formula & case & theory & remark & lowest eigenvalue of the elastic dipole tensor in charge state +1, with the Fermi level at the VBM (positive for lattice expansion) [eV] & middle eigenvalue of the elastic dipole tensor, charge state +1, E$_{F}$ at the valence band maximum (positive for lattice expansion) [eV] & largest eigenvalue of the defect force-dipole tensor at charge +1, with the Fermi level at the valence band edge (positive when the defect expands the lattice) [eV] \\
\hline
wurtzite aluminium nitride & Pd$_\text{Al}$, in its lowest form at each charge & DFT-r2SCAN & not checked against measurements & 7.3 & 7.3 & 7.7 \\